gamma-MoC [P-6m2], at 2.5 GPa | r²SCAN | mean density of states in a window of roughly ±0.2 eV centred on E<sub>F</sub> 0.185 states/eV per atom | average Fermi velocity 5.943 10⁵ m/s